Computed values

Calculations on rhombohedral Hf$_{3}$ZrMo$_{2}$N$_{6}$ (R3) with r2SCAN+SOC yield a DOS within ~0.4 eV of E$_{F}$ of 0.434 states/eV per atom.
Calculations on a cubic LiAlF$_{4}$(110) slab (P$\bar{4}$3m) (8.8 Å film) with HSE06@PBE yield an ionization potential (IP) of 11.49 eV.
Calculations on a two-dimensional structure of monoclinic TiCrCl$_{6}$ (C2) (2 layers) with rev-vdW-DF2 yield an ionization potential (IP) of 5.42 eV.
Calculations on a neutral Te vacancy (site 2 of 6) in Bi3SbTe6 (Cm) (30-atom cell) with PBE+D3(BJ) yield an average displacement of first-nearest-neighbor atoms away from the defect site of -0.154 Å and a largest displacement of a host atom of 0.363 Å.
With optB88-vdW, we obtain for a neutral Te vacancy (next to 3 W) in hexagonal ordered W$_{0.5}$Mo$_{0.5}$Te$_{2}$ (P$\bar{6}$m2) (24-atom cell) a theoretical largest eigenvalue gap in the neighborhood of the Fermi level of 0.249 eV and a theoretical gap between the highest occupied and lowest unoccupied levels of 0.249 eV.
Calculations on a hexagonal-diamond Ge(10$\bar{1}$0) slab (P6$_{3}$/mmc) (6.9 Å film, hydrogen-capped) with DFT-PBEsol yield a distance between the slab's top and bottom atomic planes, not counting H of 4.519 Å and a shortest distance between non-H atoms of 2.438 Å.
Calculations on a free-standing 2D crystal of NbWTe3S with r2SCAN+rVV10 yield a DOS within ~0.4 eV of E$_{F}$ of 0.564 states/eV per atom.
With PBE+D3(BJ), we obtain for a rhombohedral ZnSiN$_{2}$(11$\bar{2}$0) slab (R3m) (9.3 Å film) an ionization potential (IP) of 5.41 eV.
Calculations on Zn substituting for Cd in PbCdTe2 (R3m) (1 in 7) with optB86b-vdW (remark: doubtful: it includes the strain energy of another functional's geometry) yield a substitutional energy of -0.20 eV.
Calculations on the (11-20) surface of Al5PAs4 (R3m) (4.0 Å film) with DFT-PBEsol yield an electron affinity (EA) of 3.60 eV.
With DFT-HSE06, we obtain for P on the Ge site (site 3 of 3) in trigonal ordered Ge$_{0.25}$Si$_{0.75}$ (P3m1) (1 in 9) (remark: doubtful) a net spin magnetic moment per cell of 0.500 μ_B and a largest local spin magnetic moment μ$_{spin}$ of 0.016 μ_B.
Calculations on a film with its surfaces parallel to the (111) planes of Cu (about 10 Å thick, with In for the outermost Cu) with DFT-PBE yield a DOS within ~0.2 eV of E$_{F}$ of 0.292 states/eV per atom.
With DFT-r2SCAN, we obtain for tetragonal Ni$_{3}$Fe (P4/mmm) (under +2.4% of biaxial strain in the (001) plane) a DOS within ~0.4 eV of E$_{F}$ of 0.615 states/eV per atom, an electron spin polarization in an energy window around E$_{F}$ of -55.02 % and a largest local spin magnetic moment μ$_{spin}$ of 3.158 μ_B. In the lab, unstrained Ni3Fe (phase not stated) shows an ordered moment of 2.97 μB (for Fe, ordered alloy, order about 0.9 assumed, neutron diffraction).
With DFT (LDA), we obtain for the (100) surface of alpha-cristobalite SiO2 (P41212) (4.9 Å film) a theoretical band gap of 5.70 eV. Measurements on bulk SiO2 (amorphous, fused silica) find a band gap of 9.0 eV (298 K).
Calculations on a sheet of SnGeH with DFT (LDA) yield a theoretical band gap of 0.47 eV.
Calculations on a L10 NiFe(110) slab (P4/mmm) (8.8 Å film) with RPBE yield a net magnetic moment μ of 1.71 μB per atom.
Calculations on InGaBi2 (R-3m) with DFT-r2SCAN (remark: doubtful: it includes the strain energy of another functional's geometry) yield a heat of formation of 0.10 eV/atom.
Calculations on 2H-CuGaO$_{2}$ (P6$_{3}$/mmc) with PBE0 yield a theoretical largest eigenvalue gap in the neighborhood of the Fermi level of 3.163 eV and a theoretical gap between the highest occupied and lowest unoccupied levels of 3.163 eV. Measurements on CuGaO2 (delafossite) find an optical gap of 3.6 eV (direct absorption edge).
Calculations on a monoclinic ordered Ge$_{0.2}$Si$_{0.8}$(001) slab (C2/m) (8.3 Å film, hydrogen-capped) with DFT-PBE yield an electron affinity (EA) of 3.54 eV.
Calculations on a neutral Sn-on-Si antisite (next to 4 Si) in SnSi7 (P-43m) (32-atom cell, Si-rich) with MACE-MPA-0 (machine-learned potential) yield a ΔE$_{f}$ of -0.30 eV.
Calculations on a monoclinic ordered Ge$_{0.5}$Si$_{0.5}$O$_{2}$(001) slab (P2$_{1}$) (7.0 Å film) with DFT-PBEsol yield an electron affinity (EA) of 5.13 eV.
Calculations on a sheet of Bi2Br3I3 with DFT-PBE yield a theoretical band gap of 2.68 eV.
Calculations on a neutral Si vacancy (next to 6 Ni and 2 Si) in monoclinic ordered NiGe$_{0.25}$Si$_{0.75}$ (Pm) (32-atom cell, from the pure elements) with PET-OMat-S (machine-learned potential) yield a ΔE$_{f}$ of 1.69 eV.
With PBE+D3, we obtain for Tl on the Cd site in defect chalcopyrite CdGa$_{2}$Se$_{4}$ (1 in 5) (remark: doubtful: the moment doesn't fit the electron count, so bands are partly filled on this k-mesh) a theoretical largest eigenvalue gap in the neighborhood of the Fermi level of 0.828 eV and a theoretical gap between the highest occupied and lowest unoccupied levels of 0.000 eV. As measured, undoped CdGa2Se4 (defect chalcopyrite, I-4) has a band gap of 2.43 eV (298 K).